[r2SCAN+rVV10] PbFCl-type barium fluoroiodide: magnitude of the I quadrupole coupling constant = 9.97 MHz, highest NQR transition frequency for I = 2.99 MHz, electric field gradient Vzz at F = -0.96 ×10²¹ V/m², EFG asymmetry (F) = 0.00
[DFT-r2SCAN] BaPdAuAl2 in P4/nmm: magnitude of the Pd quadrupole coupling constant = 167 MHz, highest NQR transition frequency for Pd = 50.1 MHz
[r2SCAN+rVV10] cesium sodium calcium bromide Cs2NaCaBr5 in Cmc2_1: magnitude of the Ca quadrupole coupling constant = 1.30 MHz, highest NQR transition frequency for Ca = 0.278 MHz
[r2SCAN+rVV10] LaSbS3 in P2_1/c: magnitude of the Sb quadrupole coupling constant = 350 MHz, highest NQR transition frequency for Sb = 104 MHz
[DFT-r2SCAN] scandium manganese iron boride ScMnFeB2 in I-4m2: magnitude of the Mn quadrupole coupling constant = 14.7 MHz, highest NQR transition frequency for Mn = 4.42 MHz, electric field gradient Vzz at Fe = 0.50 ×10²¹ V/m², EFG asymmetry (Fe) = 0.00, electric field gradient Vzz at B = 0.29 ×10²¹ V/m², EFG asymmetry (B) = 0.67
[DFT-r2SCAN] Ti-Cu-Zn-Al compound TiCu4ZnAl2 in I4_1/amd: magnitude of the Cu quadrupole coupling constant = 8.59 MHz, highest NQR transition frequency for Cu = 4.39 MHz, electric field gradient Vzz at Zn = 0.48 ×10²¹ V/m², EFG asymmetry (Zn) = 0.00, magnitude of the Zn quadrupole coupling constant = 1.41 MHz, highest NQR transition frequency for Zn = 0.423 MHz
[r2SCAN+rVV10] Ca2InGaTe5 in Cmc21: magnitude of the Ga quadrupole coupling constant = 7.84 MHz, highest NQR transition frequency for Ga = 4.19 MHz
[DFT-r2SCAN] BaHf(BO3)2 in R-3c: magnitude of the Hf quadrupole coupling constant = 103 MHz, highest NQR transition frequency for Hf = 22.1 MHz, electric field gradient Vzz at B = 2.72 ×10²¹ V/m², EFG asymmetry (B) = 0.00, magnitude of the B quadrupole coupling constant = 2.67 MHz, highest NQR transition frequency for B = 1.33 MHz
[DFT-r2SCAN] La-Mg-Zn compound La2Mg3Zn2 in C2/m: magnitude of the Zn quadrupole coupling constant = 12.3 MHz, highest NQR transition frequency for Zn = 3.67 MHz
[DFT-r2SCAN] Mg-Ni-Zn compound Mg2Ni2Zn in P4/mbm: magnitude of the Ni quadrupole coupling constant = 6.20 MHz, highest NQR transition frequency for Ni = 3.15 MHz, electric field gradient Vzz at Zn = 7.16 ×10²¹ V/m², EFG asymmetry (Zn) = 0.00, magnitude of the Zn quadrupole coupling constant = 21.1 MHz, highest NQR transition frequency for Zn = 6.33 MHz
[r2SCAN+rVV10] TaNbCTe2 in P3m1: magnitude of the Nb quadrupole coupling constant = 9.13 MHz, highest NQR transition frequency for Nb = 1.52 MHz, electric field gradient Vzz at C = 0.07 ×10²¹ V/m², EFG asymmetry (C) = 0.00
[DFT-r2SCAN] lanthanum copper hydride LaCuH4 in P2_1/m: magnitude of the Cu quadrupole coupling constant = 14.0 MHz, highest NQR transition frequency for Cu = 7.26 MHz